We ran r2SCAN on Si3Ge (P-4m2) with As on 6.25% of the Ge sites (7.5×10²⁰ cm⁻³) (ordered alloy, periodic array of neutral dopants, at the undoped r2SCAN lattice, no spin-orbit coupling) (remark: the same calculation in HSE06 missed its lab check) and found that its optical effective mass along c (undoped host with as many electrons in rigid bands) is 0.426 m_e and its optical effective mass perpendicular to c (undoped host with as many electrons in rigid bands) is 0.453 m_e.